Simulation summary

Within B3LYP-D4/C-PCM with 12 explicit outer waters, aqueous-phase [Co(OH)₂(H₂O)₄]+ (octahedral structure, 2S + 1 = 1) is found to have a mean Co–OH bond distance of 1.886 Å, a mean Co–O(water) bond distance of 1.952 Å, an avg. no. of H-bonds donated to outer H₂O of 9 and a mean number of HOH···solute hydrogen bonds from the outer waters of 5.